DFT results

## 1T-HfSe2, uniaxial strain ε = -0.8% along [1-100]
rev-vdW-DF2 results
minimum optical phonon frequency ω_min at the Γ point (imaginary modes negative): 97.11 cm^-1

## Hg3Zn2STe4 in Cm, monoclinic
optB88-vdW results
enthalpy of formation: -0.26 eV per atom

## Mg2Sb2Se3SI2 in Cm, monoclinic
PBEsol results
CBM effective mass: 0.29 m_0

## RhIn2 in I4/mcm
r2SCAN-L results
calculated band gap: 0.00 eV